crystal & case & theory & remark & ⁶⁷Zn C_Q [MHz] & electric-field-gradient (EFG) asymmetry η \\
\hline
InGaZnO4 (amorphous) & Zn atom (bonded to 5 O at 1.92 to 2.44 Å), quenched, defect-free, sample ID 7 & r²SCAN & such values missed their lab check; a learned potential made the glass & -27.5 & 0.83 \\